Simulation summary

With HSE06, we obtain for a Sc-on-Si substitution neighboring a Sc-on-Si substitution in 4H-silicon carbide (4H polytype, charge -1, spin 1/2, on the quasi-cubic site of Si and the quasi-cubic site of Si, about C1 symmetry, nucleus: C with 4 Si at 1.87 to 1.90 Å, 2.85 Å from the atom with the most spin) a ¹³C hyperfine A-tensor eigenvalue closest to zero of 8.32 MHz, a ¹³C hyperfine principal value A$_2$ (intermediate in magnitude) of 8.38 MHz, a ¹³C hyperfine principal value A$_{zz}$ (largest in magnitude) of 29.9 MHz and a part of the ¹³C hyperfine constant a$_{iso}$ due to core-electron spin polarization of -7.69 MHz.

With HSE06, we obtain for a substitutional N dopant neighboring a substitutional N dopant in cubic diamond (carbon) (charge +1, spin 1/2, about D3d symmetry, nucleus: C with 4 C at 1.53 to 1.55 Å, 2.51 Å from the atom with the most spin, mean of 12 alike) a ¹³C hyperfine A-tensor eigenvalue closest to zero of 3.36 MHz, a ¹³C hyperfine principal value A$_2$ (intermediate in magnitude) of 3.38 MHz, a ¹³C hyperfine principal value A$_{zz}$ (largest in magnitude) of 6.01 MHz and a part of the ¹³C hyperfine constant a$_{iso}$ due to core-electron spin polarization of -0.28 MHz.